Calculated properties

compound  symmetry  system  theory  remark  result
MnPd2Sn3  P-4m2  -  DFT (r2SCAN)  -  ΔEf -0.4 eV atom⁻¹
BaZn(BF4)F3  P21/m  -  r2SCAN+rVV10  -  mean atomic volume 13 Å3/atom
Cr3PtN  P-4m2  -  r2SCAN+rVV10  the magnetic order is undecided  largest local moment 2.43 μB; magnetisation μ0M 0.00 T; abs((N_↑ − N_↓)/(N_↑ + N_↓)) at EF 0.0 %; min(E_non-FM) − EFM -353 meV per magnetic atom
Ce₃PaSc₂  I4₁/amd  non-spin-polarized  DFT (r2SCAN)  -  ΔEf 0.1 eV atom⁻¹
LaCoC₂  Cc  -  DFT (r2SCAN)  -  total magnetic moment per atom 0.0 Bohr magnetons per atom
LaSbF₈  Cccm  -  hybrid DFT (HSE06)  -  calculated minimum direct energy gap 6.85 eV
Sr₂GaSbO₆  P2₁/m  -  DFT (r2SCAN)  -  mean atomic volume 12 Å3/atom
Cs₃Fe₂W₉O₃₀  P1  -  r2SCAN+U  -  calculated band gap Eg 0.3 eV